First-principles data

glassy Si2N2O, one H2O molecule, at one supercell's bottleneck, ringed by 7 Si, 5 N and 2 O atoms and centred 1.89 Å from the nearest atom of the empty host, with a closest H–O contact of 1.29 Å by r2SCAN+rVV10 (remark: a learned potential made the glass; for the intact gas, which may also react with the glass) → hop length 3.7 Å, Δr_max of the glass atoms (initial to final state of the jump) 0.2 Å, activation energy for that single hop out of the shallower well (coarser computational settings) 2.85 eV, diffusion barrier of that individual hop from its more stable site, with coarser settings 3.53 eV
amorphous multicomponent oxide with In, Ga and Zn cations in a mole ratio of 2:2:1, O atom (bonded to 3 In and 1 Ga at 1.87 to 2.44 Å), non-defective cell, melt-quench realization 4 by r²SCAN (remark: such values missed their lab check; a learned potential made the glass) → ¹⁷O quadrupole coupling constant (C_Q) 2.63 MHz, EFG asymmetry parameter η 0.44